{"formula": "ZnSnSbP", "sg": "Cc, monoclinic", "xc": "HSE06", "computed energy gap [eV]": 0.86}
{"formula": "GeSb4Se4", "sg": "P-3m1, trigonal", "xc": "r²SCAN", "computed energy gap [eV]": 0.00}
{"formula": "Sn24Ge7WTe32", "sg": "R3m, rhombohedral", "xc": "HSE06", "computed energy gap [eV]": 0.00}
{"formula": "HgSb2O6", "sg": "P-31m, trigonal", "xc": "an optimally tuned hybrid with spin-orbit coupling", "computed energy gap [eV]": 2.63}